DFT results

hydroxylated monoclinic HfO2(-111), with 2.3 terminal OH, 2.3 bridging OH and 2.3 H2O per nm², surface Hf atom (bonded to 6 O, and to N of the adsorbate; 1.8 Å below the adsorbate-free surface's top heavy atom) beside the adsorbed product of the step O-H* + Ta(NMe2)5 → O-Ta(NMe2)4* + HNMe2, coverage 0.76 per nm² / r2SCAN+rVV10 (remark: the product may have lower forms) / min. Hf-O bond distance 2.01 Å / longest Hf–O bond length 2.49 Å / Hf–N bond length to the adsorbate 2.36 Å